DFT results

r2SCAN meta-GGA run on BiSbSeTe₂, sheet finished: ionization potential = 5.34 eV